First-principles data

When trigonal Ga4Te2SeS (P3m1, #156) (+2.4% biaxial strain in (0001), no Poisson relaxation) is calculated with PBE+D3(BJ), the lowest zone-center optical phonon frequency (negative if imaginary) is 18.35 cm^-1. When tetragonal WNb (I41/amd, #141) is calculated with PET-OMat-S (machine-learned potential), the mean atomic volume is 17.1 Å^3/atom. When orthorhombic TiOHCl (Pmm2, #25) is calculated with SevenNet-0 (machine-learned potential), the heat of formation is -1.40 eV/atom. When LuYO3 (P3m1) (+1% uniaxial strain along [11-20]) is calculated with PET-OMat-S (machine-learned potential), the mean atomic volume is 13.2 Å^3/atom. When monoclinic In (C2/m, #12) is calculated with r²SCAN (remark: doubtful: it includes the strain energy of another functional's geometry), the total energy with respect to the Pm-3m structure is -45.84 meV atom⁻¹. When Ga2Al3Sb5 (Imm2) (-2.25% biaxial strain in the (100) plane) is calculated with rSCAN, the directional harmonic mean hole mass ⟨1/mh*⟩⁻¹ is 0.168 m_0. We ran PBE0@PBE on monoclinic Al5GaInAs7 (Cm, #8) and found that its calculated smallest direct gap is 2.396 eV. As measured, MnNiO3 (R-3) has a saturation moment per atom of 0.14 μB (ilmenite, approximate, per formula unit). When ilmenite-type MnNiO3 (R-3, #148) is calculated with LDA, the total magnetic moment per atom is 0.20 μB/atom.